Relaxed structures from a DFT study of an Al vacancy near the interface of pseudomorphic Al0.5Ga0.5N on GaN(0001)

They can include metastable forms and reference structures, such as a clean host or a free molecule. Learned potentials proposed many of the starting structures, and made any amorphous part.

A periodic cell (Al39Ga120N160, charge +4, net moment 1 μB), relaxed in r2SCAN:
319
Lattice="12.7344 0 0 0 11.0283 0 0 0 25.6158" pbc="T T T"
N 3.226 7.348 0.626
N 6.383 7.36 0.636
N 0.018 1.845 0.722
N 3.194 1.843 0.673
N 6.383 1.845 0.725
N 9.565 1.844 0.68
N 1.605 4.6 0.675
N 4.792 4.597 0.708
N 7.976 4.599 0.691
N 11.161 4.603 0.721
N 0.025 7.355 0.673
N 9.578 7.362 0.732
N 1.611 10.112 0.727
N 4.791 10.12 0.684
N 7.983 10.119 0.733
N 11.161 10.114 0.679
Ga 1.61 6.435 1.343
Ga 4.808 6.452 1.342
Ga 1.605 0.928 1.38
Ga 4.782 0.928 1.371
Ga 7.989 0.931 1.383
Ga 11.151 0.92 1.362
Ga 0.011 3.681 1.375
Ga 3.168 3.668 1.378
Ga 6.417 3.677 1.392
Ga 9.57 3.674 1.367
Ga 7.981 6.434 1.36
Ga 11.17 6.437 1.379
Ga 0.005 9.192 1.367
Ga 3.209 9.197 1.354
Ga 6.383 9.202 1.362
Ga 9.581 9.202 1.382
N 1.606 0.922 3.309
N 4.783 0.922 3.303
N 7.971 0.925 3.313
N 11.153 0.922 3.301
N 0.016 3.681 3.307
N 3.195 3.679 3.3
N 6.378 3.681 3.311
N 9.562 3.68 3.303
N 1.612 6.439 3.278
N 4.79 6.437 3.272
N 7.968 6.438 3.294
N 11.161 6.437 3.309
N 0.011 9.192 3.3
N 3.199 9.185 3.285
N 6.378 9.19 3.293
N 9.566 9.196 3.313
Ga 3.199 7.353 3.948
Ga 1.604 10.108 3.95
Ga 0.009 1.841 3.957
Ga 3.194 1.839 3.964
Ga 6.377 1.838 3.962
Ga 9.565 1.842 3.961
Ga 1.602 4.603 3.955
Ga 4.786 4.602 3.952
Ga 7.975 4.602 3.959
Ga 11.154 4.598 3.958
Ga 0.017 7.356 3.954
Ga 6.38 7.355 3.952
Ga 9.564 7.357 3.954
Ga 4.787 10.109 3.952
Ga 7.971 10.112 3.956
Ga 11.156 10.115 3.961
N 0.007 1.84 5.899
N 3.19 1.841 5.902
N 6.372 1.84 5.901
N 9.557 1.84 5.901
N 1.599 4.6 5.895
N 4.781 4.6 5.892
N 7.965 4.598 5.899
N 11.149 4.596 5.899
N 0.011 7.353 5.896
N 3.192 7.352 5.889
N 6.371 7.353 5.892
N 9.557 7.353 5.897
N 1.601 10.109 5.893
N 4.78 10.109 5.893
N 7.963 10.11 5.898
N 11.151 10.111 5.901
Ga 1.597 0.918 6.541
Ga 4.781 0.919 6.542
Ga 7.964 0.92 6.542
Ga 11.149 0.921 6.542
Ga 0.006 3.678 6.541
Ga 3.189 3.68 6.541
Ga 6.372 3.679 6.541
Ga 9.557 3.678 6.541
Ga 1.6 6.436 6.542
Ga 4.781 6.435 6.543
Ga 7.964 6.436 6.54
Ga 11.149 6.435 6.54
Ga 0.008 9.191 6.54
Ga 3.19 9.19 6.54
Ga 6.372 9.191 6.54
Ga 9.556 9.191 6.54
N 1.592 0.917 8.492
N 4.775 0.917 8.491
N 7.958 0.918 8.493
N 11.142 0.919 8.491
N 0.001 3.677 8.493
N 3.184 3.678 8.491
N 6.365 3.677 8.492
N 9.55 3.677 8.489
N 1.594 6.434 8.492
N 4.774 6.434 8.495
N 7.957 6.434 8.489
N 11.143 6.434 8.492
N 0.001 9.19 8.491
N 3.184 9.188 8.493
N 6.366 9.189 8.49
N 9.55 9.19 8.491
Ga 3.184 1.838 9.12
Ga 6.366 1.837 9.123
Ga 9.551 1.839 9.121
Ga 12.732 1.837 9.122
Ga 1.592 4.596 9.123
Ga 4.774 4.595 9.127
Ga 7.959 4.596 9.121
Ga 11.14 4.595 9.123
Ga 0.001 7.352 9.123
Ga 3.182 7.351 9.129
Ga 6.367 7.352 9.125
Ga 9.549 7.352 9.123
Ga 1.591 10.107 9.126
Ga 4.775 10.108 9.124
Ga 7.957 10.108 9.123
Ga 11.142 10.11 9.12
N 3.18 1.837 11.078
N 6.359 1.835 11.085
N 9.546 1.838 11.079
N 12.725 1.834 11.082
N 1.587 4.597 11.085
N 4.768 4.594 11.091
N 7.955 4.595 11.078
N 11.132 4.592 11.083
N 3.175 7.349 11.096
N 9.541 7.35 11.083
N 6.361 7.351 11.086
N 12.731 7.35 11.085
N 1.586 10.104 11.09
N 4.77 10.107 11.085
N 7.95 10.105 11.084
N 11.137 10.108 11.079
Ga 1.586 0.92 11.696
Ga 4.768 0.917 11.709
Ga 7.955 0.917 11.7
Ga 11.132 0.916 11.708
Ga 3.175 3.671 11.707
Ga 6.366 3.674 11.699
Ga 9.541 3.673 11.71
Ga 12.725 3.674 11.696
Ga 1.582 6.431 11.714
Ga 4.771 6.433 11.707
Ga 7.952 6.429 11.71
Ga 11.133 6.431 11.699
Ga 3.179 9.19 11.708
Ga 6.361 9.188 11.711
Ga 9.544 9.188 11.701
Ga 12.723 9.189 11.708
N 1.611 0.935 13.66
N 4.736 0.897 13.687
N 7.981 0.932 13.664
N 11.098 0.898 13.685
N 0.015 3.691 13.659
N 3.141 3.652 13.686
N 6.392 3.691 13.665
N 9.506 3.657 13.688
N 1.55 6.415 13.71
N 4.792 6.45 13.689
N 7.915 6.413 13.687
N 11.156 6.449 13.663
N 3.205 9.203 13.689
N 6.327 9.169 13.69
N 9.568 9.203 13.667
N 12.688 9.171 13.686
Al 3.173 1.83 14.243
Al 9.539 1.837 14.249
Al 1.576 4.58 14.236
Ga 4.767 4.579 14.248
Al 6.365 7.354 14.248
Al 12.708 7.354 14.241
Ga 1.571 10.113 14.249
Al 4.776 10.111 14.249
Al 11.126 10.109 14.248
Ga 6.362 1.834 14.255
Ga 12.719 1.835 14.253
Al 7.95 4.596 14.253
Ga 11.127 4.593 14.257
Ga 3.172 7.35 14.261
Ga 9.534 7.349 14.264
Ga 7.95 10.107 14.263
N 1.536 4.555 16.148
N 0.01 1.849 16.229
N 3.137 1.809 16.154
N 6.389 1.85 16.231
N 9.503 1.818 16.158
N 4.793 4.591 16.23
N 7.913 4.584 16.167
N 11.153 4.611 16.234
N 6.327 7.334 16.163
N 12.664 7.335 16.155
N 9.552 7.365 16.246
N 1.598 10.13 16.23
N 4.744 10.094 16.165
N 7.971 10.119 16.245
N 11.091 10.086 16.157
N 3.194 7.364 16.327
Ga 1.508 6.393 16.71
Al 4.806 6.4 16.729
Al 3.173 9.242 16.733
Al 1.573 0.926 16.768
Ga 4.763 0.924 16.773
Al 7.954 0.917 16.776
Ga 11.115 0.911 16.774
Ga 3.158 3.655 16.758
Al 6.37 3.666 16.769
Ga 9.527 3.668 16.781
Al 12.706 3.664 16.769
Ga 7.933 6.429 16.802
Al 11.11 6.428 16.779
Ga 6.354 9.18 16.792
Al 9.539 9.188 16.781
Ga 12.702 9.191 16.771
N 1.608 0.935 18.68
N 7.984 0.932 18.685
N 3.123 3.646 18.737
N 0.009 3.692 18.679
N 6.396 3.692 18.677
N 4.795 6.421 18.686
N 11.144 6.453 18.691
N 3.205 9.229 18.691
N 9.571 9.205 18.69
N 4.734 0.902 18.756
N 11.093 0.895 18.75
N 9.497 3.662 18.76
N 1.518 6.399 18.755
N 7.868 6.429 18.814
Ga 3.153 7.342 18.795
N 6.314 9.149 18.798
N 12.688 9.169 18.754
Al 3.162 1.825 19.292
Ga 6.375 1.838 19.292
Al 9.537 1.837 19.303
Ga 12.714 1.836 19.289
Al 1.564 4.566 19.277
Ga 4.76 4.563 19.257
Al 7.939 4.594 19.316
Ga 11.125 4.596 19.302
Al 6.293 7.339 19.343
Ga 9.524 7.361 19.31
Al 12.689 7.357 19.286
Ga 1.562 10.121 19.283
Al 4.774 10.121 19.298
Ga 7.963 10.112 19.297
Al 11.12 10.109 19.307
N 3.125 1.792 21.205
N 9.52 1.824 21.207
N 4.798 4.294 21.187
N 1.532 4.537 21.192
N 7.92 4.588 21.226
N 12.663 7.343 21.197
N 4.766 10.133 21.208
N 11.104 10.081 21.211
N 0.004 1.847 21.266
N 6.427 1.846 21.276
N 11.165 4.622 21.282
N 9.534 7.376 21.29
N 1.601 10.135 21.267
N 8.003 10.13 21.277
N 6.193 7.312 21.379
Al 1.546 0.953 21.846
Al 7.994 0.929 21.851
Ga 11.117 0.904 21.854
Ga 4.791 0.997 21.851
Ga 3.124 3.629 21.854
Al 6.437 3.641 21.863
Al 12.681 3.63 21.851
Ga 9.549 3.664 21.859
Ga 1.237 6.226 21.933
Ga 7.977 6.393 21.918
Al 11.078 6.432 21.853
Al 9.56 9.195 21.864
Ga 12.703 9.198 21.868
Ga 6.389 9.327 21.907
N 4.992 7.031 22.048
Al 3.2 9.592 21.955
N 4.997 6.87 23.312
N 1.622 0.937 23.736
N 8.025 0.959 23.744
N 0.052 3.706 23.738
N 6.433 3.707 23.75
N 11.211 6.46 23.738
N 3.232 9.252 23.742
N 4.751 0.917 23.807
N 11.119 0.907 23.81
N 3.143 3.643 23.801
N 9.531 3.667 23.814
N 1.589 6.415 23.773
N 7.99 6.415 23.841
N 6.38 9.244 23.825
N 9.61 9.219 23.753
N 12.712 9.175 23.811
Ga 3.168 7.409 24.323
Al 3.163 1.793 24.414
Ga 6.417 1.802 24.416
Ga 12.733 1.848 24.407
Al 9.574 1.854 24.413
Al 1.591 4.57 24.429
Al 7.997 4.601 24.436
Ga 11.159 4.604 24.404
Ga 9.618 7.376 24.423
Al 12.723 7.378 24.423
Al 6.544 7.453 24.403
Ga 1.561 10.138 24.429
Al 4.813 10.143 24.44
Al 11.151 10.124 24.413
Ga 8.034 10.157 24.425
Ga 4.796 4.274 24.482

A periodic cell (Al39Ga120N160, net moment 1 μB), relaxed in r2SCAN:
319
Lattice="12.7344 0 0 0 11.0283 0 0 0 25.6158" pbc="T T T"
N -0.001 1.839 0.733
N 3.179 1.833 0.686
N 6.37 1.835 0.733
N 9.549 1.837 0.688
N 1.587 4.592 0.689
N 4.776 4.585 0.728
N 7.958 4.593 0.692
N 11.143 4.595 0.733
N 3.176 7.357 0.728
N 6.375 7.357 0.688
N 9.553 7.353 0.734
N 12.729 7.351 0.686
N 1.589 10.11 0.733
N 4.773 10.109 0.691
N 7.963 10.111 0.734
N 11.14 10.107 0.685
Ga 4.768 0.917 1.345
Ga 11.136 0.914 1.343
Ga 3.176 3.67 1.34
Ga 9.546 3.671 1.346
Ga 1.583 6.428 1.341
Ga 4.778 6.432 1.333
Ga 7.957 6.427 1.346
Ga 6.362 9.191 1.346
Ga 12.727 9.186 1.343
Ga 1.594 0.922 1.356
Ga 7.965 0.923 1.357
Ga 0.003 3.678 1.356
Ga 6.371 3.676 1.353
Ga 11.148 6.434 1.357
Ga 3.186 9.194 1.354
Ga 9.557 9.193 1.357
N 1.592 0.919 3.309
N 4.772 0.918 3.302
N 7.96 0.919 3.31
N 11.139 0.917 3.301
N 0 3.676 3.309
N 3.179 3.674 3.3
N 6.368 3.676 3.308
N 9.548 3.674 3.303
N 1.588 6.431 3.3
N 4.776 6.434 3.296
N 7.957 6.431 3.302
N 11.143 6.433 3.31
N 3.184 9.191 3.308
N 6.364 9.19 3.302
N 9.552 9.191 3.31
N 12.731 9.188 3.301
Ga 3.183 1.838 3.94
Ga 6.365 1.837 3.937
Ga 9.551 1.838 3.941
Ga 12.732 1.837 3.937
Ga 1.591 4.595 3.939
Ga 4.773 4.596 3.931
Ga 7.958 4.594 3.94
Ga 11.141 4.594 3.938
Ga 3.183 7.35 3.932
Ga 0 7.352 3.941
Ga 6.364 7.351 3.936
Ga 9.549 7.351 3.938
Ga 1.589 10.108 3.936
Ga 4.774 10.11 3.94
Ga 7.957 10.108 3.938
Ga 11.143 10.109 3.941
N 3.182 1.838 5.896
N 6.365 1.838 5.894
N 9.55 1.838 5.897
N 12.733 1.837 5.894
N 1.591 4.595 5.895
N 4.774 4.595 5.89
N 7.958 4.595 5.896
N 11.141 4.595 5.895
N -0.001 7.352 5.896
N 3.182 7.351 5.89
N 6.365 7.352 5.893
N 9.549 7.352 5.895
N 1.59 10.109 5.894
N 4.774 10.109 5.895
N 7.957 10.109 5.894
N 11.142 10.109 5.896
Ga 1.59 0.918 6.528
Ga 4.774 0.919 6.528
Ga 7.957 0.919 6.529
Ga 11.142 0.919 6.529
Ga 3.183 3.677 6.527
Ga 6.364 3.676 6.527
Ga 9.549 3.676 6.529
Ga 12.733 3.676 6.528
Ga 1.591 6.433 6.527
Ga 4.773 6.433 6.527
Ga 7.957 6.433 6.528
Ga 11.141 6.433 6.529
Ga -0.001 9.19 6.529
Ga 3.182 9.189 6.527
Ga 6.366 9.19 6.528
Ga 9.549 9.19 6.529
N 1.59 0.919 8.486
N 4.774 0.919 8.483
N 7.957 0.919 8.486
N 11.141 0.919 8.484
N 3.182 3.676 8.482
N 6.365 3.676 8.485
N 9.549 3.676 8.484
N 12.732 3.676 8.486
N 1.59 6.433 8.483
N 4.773 6.433 8.485
N 7.957 6.434 8.483
N 11.14 6.433 8.486
N 3.182 9.19 8.485
N 6.365 9.19 8.483
N 9.549 9.19 8.486
N 12.733 9.19 8.484
Ga 3.183 1.839 9.116
Ga 6.364 1.838 9.119
Ga 9.55 1.839 9.117
Ga 12.732 1.837 9.12
Ga 1.591 4.596 9.117
Ga 4.772 4.595 9.119
Ga 7.958 4.596 9.117
Ga 11.14 4.594 9.119
Ga 0 7.353 9.117
Ga 3.181 7.352 9.119
Ga 6.366 7.353 9.117
Ga 9.548 7.351 9.12
Ga 1.589 10.109 9.119
Ga 4.775 10.11 9.117
Ga 7.956 10.109 9.12
Ga 11.142 10.11 9.117
N 3.184 1.84 11.071
N 6.363 1.837 11.076
N 9.551 1.839 11.072
N 12.73 1.837 11.077
N 1.592 4.597 11.071
N 4.771 4.595 11.077
N 7.959 4.597 11.072
N 11.138 4.594 11.076
N 0.001 7.354 11.072
N 3.179 7.351 11.077
N 6.367 7.354 11.072
N 9.546 7.351 11.078
N 1.588 10.108 11.077
N 4.776 10.111 11.072
N 7.954 10.108 11.078
N 11.143 10.111 11.072
Ga 1.591 0.92 11.704
Ga 4.771 0.919 11.714
Ga 7.958 0.921 11.704
Ga 11.139 0.918 11.715
Ga -0.001 3.677 11.704
Ga 3.18 3.675 11.715
Ga 6.366 3.677 11.704
Ga 9.547 3.675 11.714
Ga 1.588 6.432 11.715
Ga 4.775 6.434 11.705
Ga 7.955 6.433 11.715
Ga 11.142 6.434 11.704
Ga 3.183 9.191 11.705
Ga 6.363 9.19 11.716
Ga 9.551 9.192 11.704
Ga 12.731 9.19 11.715
N 1.622 0.939 13.657
N 4.742 0.903 13.679
N 7.989 0.94 13.657
N 11.11 0.902 13.681
N 0.029 3.695 13.656
N 3.151 3.659 13.68
N 6.396 3.696 13.656
N 9.518 3.659 13.68
N 1.56 6.416 13.681
N 7.926 6.417 13.682
N 4.805 6.453 13.658
N 11.173 6.452 13.656
N 3.213 9.209 13.657
N 6.335 9.173 13.682
N 9.582 9.21 13.656
N 12.702 9.173 13.68
Ga 0 1.84 14.275
Al 3.182 1.84 14.263
Ga 6.366 1.841 14.275
Al 9.55 1.839 14.263
Al 1.59 4.595 14.261
Ga 4.775 4.597 14.275
Al 7.958 4.594 14.26
Ga 11.142 4.596 14.274
Al -0.001 7.354 14.261
Ga 3.184 7.354 14.275
Al 6.365 7.353 14.264
Ga 9.552 7.355 14.272
Ga 1.591 10.112 14.274
Al 4.773 10.113 14.26
Ga 7.96 10.113 14.273
Al 11.142 10.11 14.263
N 3.149 1.821 16.157
N 9.517 1.82 16.158
N 0.028 1.856 16.233
N 6.395 1.858 16.233
N 1.556 4.575 16.153
N 4.803 4.615 16.233
N 7.925 4.574 16.153
N 11.17 4.613 16.232
N 6.332 7.334 16.162
N 12.699 7.335 16.156
N 3.212 7.371 16.235
N 9.582 7.372 16.229
N 1.619 10.128 16.232
N 4.74 10.096 16.153
N 7.99 10.13 16.23
N 11.109 10.091 16.159
Al 1.595 0.924 16.799
Ga 4.765 0.92 16.806
Al 7.962 0.926 16.799
Ga 11.133 0.915 16.804
Al 0.003 3.679 16.798
Ga 3.173 3.673 16.807
Al 6.369 3.681 16.801
Ga 9.541 3.672 16.803
Ga 1.579 6.426 16.799
Al 4.776 6.434 16.799
Ga 7.956 6.425 16.79
Al 11.147 6.436 16.797
Al 3.187 9.197 16.795
Ga 6.358 9.196 16.79
Al 9.555 9.194 16.798
Ga 12.726 9.186 16.804
N 1.624 0.941 18.692
N 7.993 0.943 18.692
N 0.03 3.695 18.692
N 6.404 3.702 18.689
N 7.932 6.41 18.746
N 4.807 6.456 18.705
N 11.176 6.452 18.69
N 3.22 9.218 18.686
N 6.333 9.184 18.747
N 9.584 9.21 18.694
N 4.742 0.908 18.766
N 11.109 0.899 18.763
N 3.143 3.661 18.757
N 9.518 3.658 18.763
N 1.554 6.409 18.752
N 12.703 9.171 18.764
Ga 0.006 1.842 19.333
Al 3.175 1.843 19.337
Al 9.546 1.836 19.331
Ga 6.374 1.853 19.339
Al 1.585 4.59 19.33
Al 7.952 4.591 19.33
Ga 11.148 4.599 19.333
Al 12.73 7.347 19.331
Ga 3.192 7.353 19.32
Al 6.365 7.354 19.273
Ga 9.559 7.354 19.329
Ga 1.6 10.116 19.334
Al 4.769 10.114 19.329
Ga 7.966 10.119 19.33
Al 11.138 10.105 19.333
Ga 4.779 4.606 19.371
N 6.595 7.489 21.142
N 3.13 1.801 21.228
N 9.521 1.818 21.225
N 1.542 4.566 21.225
N 7.93 4.569 21.227
N 12.679 7.329 21.224
N 2.975 7.506 21.224
N 4.74 10.1 21.227
N 11.106 10.087 21.226
N 6.415 1.84 21.3
N 0.021 1.857 21.296
N 4.802 4.415 21.261
N 11.171 4.611 21.297
N 9.595 7.368 21.294
N 1.605 10.143 21.297
N 8.004 10.14 21.294
Al 1.583 0.929 21.871
Ga 4.764 0.937 21.864
Al 7.975 0.926 21.871
Ga 11.133 0.91 21.866
Ga 3.167 3.672 21.87
Al 6.38 3.672 21.88
Ga 9.546 3.665 21.868
Al 12.731 3.674 21.868
Ga 1.55 6.398 21.878
Ga 7.991 6.393 21.89
Al 11.146 6.428 21.87
Al 3.183 9.249 21.889
Ga 6.355 9.248 21.892
Al 9.558 9.19 21.867
Ga 12.723 9.18 21.864
N 1.62 0.939 23.767
N 4.74 0.9 23.827
N 8 0.939 23.767
N 11.107 0.897 23.827
N 3.135 3.646 23.831
N 0.031 3.695 23.765
N 6.413 3.688 23.773
N 9.516 3.655 23.828
N 1.544 6.406 23.829
N 7.934 6.408 23.833
N 11.176 6.45 23.765
N 3.217 9.224 23.772
N 6.335 9.183 23.834
N 9.587 9.208 23.763
N 12.698 9.167 23.826
N 4.807 6.451 23.974
Ga 0.001 1.841 24.397
Al 3.175 1.832 24.403
Ga 6.374 1.836 24.397
Al 9.55 1.836 24.406
Al 1.586 4.587 24.407
Ga 4.775 4.568 24.369
Al 7.956 4.587 24.413
Ga 11.146 4.595 24.398
Al 12.725 7.349 24.405
Ga 3.161 7.365 24.375
Al 6.396 7.368 24.401
Ga 9.564 7.356 24.401
Ga 1.587 10.116 24.399
Al 4.771 10.113 24.413
Ga 7.974 10.118 24.401
Al 11.14 10.107 24.402

A periodic cell (Al39Ga120N160, charge +2, net moment 1 μB), relaxed in r2SCAN:
319
Lattice="12.7344 0 0 0 11.0283 0 0 0 25.6158" pbc="T T T"
N 3.216 7.31 0.622
N 6.355 7.314 0.608
N 0.003 1.818 0.728
N 3.186 1.808 0.688
N 6.372 1.806 0.738
N 9.547 1.813 0.683
N 1.589 4.57 0.682
N 4.784 4.563 0.719
N 7.963 4.569 0.698
N 11.144 4.576 0.729
N 0.001 7.331 0.668
N 9.553 7.333 0.733
N 1.598 10.083 0.714
N 4.781 10.081 0.67
N 7.958 10.079 0.723
N 11.14 10.087 0.675
Ga 11.141 0.894 1.349
Ga 3.171 3.646 1.349
Ga 1.601 6.412 1.312
Ga 4.78 6.407 1.336
Ga 7.95 6.408 1.34
Ga 3.191 9.15 1.321
Ga 6.358 9.15 1.332
Ga 12.731 9.166 1.339
Ga 1.597 0.894 1.358
Ga 4.769 0.888 1.356
Ga 7.968 0.896 1.37
Ga 6.379 3.647 1.371
Ga 9.556 3.647 1.36
Ga 0.006 3.658 1.363
Ga 11.158 6.415 1.363
Ga 9.564 9.175 1.366
N 1.595 0.901 3.303
N 4.775 0.895 3.3
N 7.962 0.899 3.31
N 11.141 0.901 3.298
N 0.003 3.661 3.307
N 3.184 3.657 3.295
N 6.37 3.657 3.309
N 9.55 3.657 3.305
N 1.599 6.42 3.27
N 4.779 6.416 3.28
N 7.953 6.417 3.287
N 11.146 6.418 3.305
N 3.188 9.164 3.274
N 6.366 9.163 3.28
N 9.553 9.175 3.306
N 12.733 9.173 3.29
Ga 0.001 1.821 3.94
Ga 3.184 1.82 3.943
Ga 6.366 1.817 3.946
Ga 9.553 1.82 3.95
Ga 1.595 4.585 3.934
Ga 4.775 4.579 3.937
Ga 7.96 4.58 3.944
Ga 11.144 4.579 3.944
Ga 0.008 7.337 3.934
Ga 3.186 7.333 3.931
Ga 6.366 7.333 3.941
Ga 9.55 7.335 3.939
Ga 1.596 10.087 3.928
Ga 4.774 10.084 3.932
Ga 7.956 10.087 3.941
Ga 11.147 10.094 3.944
N 0 1.828 5.891
N 3.184 1.829 5.893
N 6.366 1.828 5.896
N 9.55 1.828 5.898
N 1.593 4.588 5.887
N 4.775 4.588 5.888
N 7.958 4.587 5.894
N 11.141 4.586 5.894
N 0.002 7.342 5.886
N 3.185 7.341 5.883
N 6.366 7.342 5.89
N 9.548 7.342 5.891
N 1.595 10.097 5.883
N 4.775 10.096 5.885
N 7.955 10.097 5.892
N 11.142 10.099 5.894
Ga 1.591 0.908 6.525
Ga 4.774 0.907 6.528
Ga 7.957 0.908 6.532
Ga 11.143 0.91 6.53
Ga 0.001 3.667 6.526
Ga 3.184 3.669 6.527
Ga 6.365 3.668 6.531
Ga 9.55 3.668 6.532
Ga 1.593 6.425 6.526
Ga 4.774 6.424 6.531
Ga 7.958 6.425 6.532
Ga 11.143 6.425 6.527
Ga 0.002 9.181 6.524
Ga 3.184 9.179 6.528
Ga 6.365 9.18 6.531
Ga 9.549 9.18 6.531
N 1.59 0.917 8.482
N 4.774 0.915 8.483
N 7.956 0.915 8.489
N 11.14 0.918 8.484
N 3.183 3.676 8.482
N 6.364 3.676 8.489
N 9.547 3.676 8.486
N 12.733 3.675 8.482
N 1.592 6.433 8.481
N 4.774 6.432 8.488
N 7.955 6.433 8.488
N 11.139 6.433 8.485
N -0.001 9.189 8.479
N 3.183 9.187 8.486
N 6.364 9.187 8.487
N 9.546 9.188 8.489
Ga 3.182 1.838 9.111
Ga 6.363 1.836 9.117
Ga 9.55 1.838 9.115
Ga 12.732 1.837 9.115
Ga 1.591 4.595 9.112
Ga 4.771 4.595 9.122
Ga 7.957 4.596 9.121
Ga 11.14 4.593 9.115
Ga 3.181 7.35 9.121
Ga 9.546 7.35 9.121
Ga 0 7.353 9.111
Ga 6.365 7.352 9.122
Ga 1.589 10.108 9.114
Ga 4.775 10.108 9.12
Ga 7.954 10.107 9.123
Ga 11.142 10.109 9.112
N 3.183 1.847 11.07
N 6.361 1.845 11.078
N 9.549 1.846 11.074
N 12.729 1.843 11.076
N 1.59 4.602 11.069
N 4.769 4.605 11.086
N 7.957 4.607 11.083
N 11.137 4.599 11.077
N 3.181 7.356 11.086
N 6.365 7.36 11.086
N 9.54 7.355 11.087
N 12.733 7.36 11.069
N 1.586 10.116 11.075
N 4.777 10.117 11.082
N 7.949 10.113 11.088
N 11.141 10.117 11.07
Ga 1.59 0.929 11.698
Ga 4.768 0.93 11.71
Ga 7.955 0.931 11.698
Ga 11.139 0.925 11.708
Ga -0.001 3.683 11.698
Ga 3.175 3.682 11.707
Ga 6.364 3.683 11.7
Ga 9.547 3.682 11.709
Ga 1.584 6.437 11.706
Ga 4.775 6.443 11.715
Ga 7.949 6.441 11.725
Ga 11.143 6.439 11.695
Ga 3.178 9.2 11.697
Ga 6.361 9.193 11.724
Ga 9.551 9.2 11.696
Ga 12.729 9.197 11.706
N 4.738 0.923 13.684
N 11.109 0.916 13.68
N 1.62 0.956 13.657
N 7.984 0.957 13.66
N 0.028 3.709 13.658
N 3.146 3.674 13.679
N 6.392 3.707 13.661
N 9.516 3.673 13.683
N 1.553 6.426 13.677
N 7.915 6.432 13.719
N 4.807 6.47 13.691
N 11.171 6.464 13.654
N 3.206 9.227 13.655
N 6.331 9.181 13.716
N 9.581 9.225 13.657
N 12.699 9.187 13.677
Al 4.758 10.135 14.245
Al 3.175 1.86 14.259
Ga 6.362 1.856 14.272
Al 9.552 1.853 14.253
Ga 12.732 1.855 14.266
Al 1.588 4.609 14.259
Ga 4.767 4.6 14.262
Al 7.954 4.597 14.253
Ga 11.143 4.609 14.264
Ga 3.164 7.374 14.256
Al 6.359 7.367 14.297
Ga 9.559 7.372 14.252
Al 12.73 7.369 14.25
Ga 1.583 10.131 14.264
Ga 7.967 10.134 14.253
Al 11.144 10.127 14.252
N 12.693 7.357 16.149
N 4.721 10.132 16.147
N 9.52 1.837 16.156
N 0.024 1.876 16.232
N 3.142 1.853 16.167
N 6.389 1.884 16.247
N 1.56 4.592 16.162
N 4.793 4.623 16.231
N 7.92 4.573 16.163
N 11.17 4.632 16.231
N 3.183 7.399 16.216
N 9.588 7.393 16.225
N 11.106 10.109 16.154
N 1.611 10.156 16.227
N 7.997 10.164 16.227
N 6.324 7.356 16.29
Ga 8.016 6.406 16.737
Ga 6.35 9.298 16.729
Al 1.589 0.947 16.796
Ga 11.139 0.931 16.791
Ga 4.75 0.956 16.798
Al 7.964 0.961 16.788
Al 0.004 3.696 16.792
Ga 3.169 3.698 16.821
Al 6.35 3.703 16.811
Ga 9.555 3.679 16.791
Ga 1.562 6.448 16.798
Al 4.69 6.424 16.756
Al 11.156 6.453 16.785
Al 3.166 9.22 16.785
Al 9.56 9.218 16.783
Ga 12.725 9.208 16.793
N 1.631 0.982 18.694
N 7.984 0.969 18.692
N 0.034 3.718 18.691
N 6.372 3.744 18.731
N 1.537 6.432 18.743
N 4.759 6.485 18.674
N 11.16 6.473 18.684
Al 6.349 7.382 18.709
N 6.33 9.222 18.746
N 9.575 9.228 18.688
N 3.212 9.252 18.668
N 4.736 0.936 18.767
N 11.108 0.918 18.757
N 3.18 3.717 18.812
N 9.513 3.676 18.759
N 7.926 6.427 18.757
N 12.699 9.197 18.756
Ga 0.005 1.866 19.327
Al 3.176 1.883 19.337
Ga 6.361 1.871 19.325
Al 9.552 1.852 19.315
Al 1.58 4.629 19.333
Al 7.953 4.599 19.317
Ga 11.152 4.618 19.317
Ga 9.559 7.379 19.306
Al 12.723 7.374 19.322
Ga 1.595 10.147 19.327
Al 4.742 10.139 19.299
Ga 7.971 10.144 19.297
Al 11.141 10.127 19.322
Ga 4.786 4.703 19.4
Ga 3.145 7.407 19.384
N 9.522 1.814 21.212
N 3.151 1.894 21.236
N 7.941 4.545 21.216
N 1.541 4.597 21.225
N 12.637 7.354 21.207
N 3.014 7.499 21.241
N 4.712 10.13 21.199
N 11.085 10.091 21.216
N 0.017 1.881 21.291
N 6.394 1.875 21.297
N 11.166 4.625 21.287
N 9.536 7.371 21.281
N 7.98 10.14 21.274
N 1.597 10.202 21.286
N 4.866 4.755 21.504
Ga 1.57 6.47 21.826
Al 3.135 9.199 21.838
Ga 12.729 9.198 21.844
Ga 11.147 0.908 21.862
Al 1.582 0.964 21.866
Ga 4.731 0.983 21.874
Al 7.98 0.96 21.863
Ga 9.595 3.633 21.871
Al 0.001 3.693 21.866
Ga 3.13 3.743 21.922
Al 6.424 3.66 21.923
Al 11.159 6.438 21.864
Al 9.554 9.197 21.869
Ga 6.319 9.531 21.944
Ga 8.159 6.253 21.959
N 5.245 6.034 22.134
N 4.916 6.236 23.516
N 3.224 9.193 23.736
N 1.624 0.926 23.759
N 4.742 0.872 23.821
N 8.001 0.903 23.751
N 11.11 0.882 23.816
N 6.438 3.635 23.791
N 9.523 3.631 23.82
N 0.031 3.683 23.758
N 1.541 6.382 23.796
N 7.954 6.374 23.825
N 11.173 6.438 23.753
N 6.324 9.125 23.782
N 9.589 9.19 23.753
N 12.7 9.155 23.805
N 3.132 3.62 23.852
Ga 3.165 7.32 24.259
Al 6.385 7.296 24.337
Ga 0.004 1.829 24.4
Al 3.166 1.801 24.419
Ga 6.384 1.785 24.421
Al 9.559 1.809 24.412
Ga 4.785 4.468 24.416
Al 7.971 4.534 24.445
Al 1.575 4.576 24.412
Ga 11.155 4.582 24.405
Al 0 7.338 24.391
Ga 9.591 7.354 24.424
Ga 1.587 10.095 24.385
Al 4.74 10.083 24.413
Ga 7.997 10.09 24.416
Al 11.152 10.095 24.399
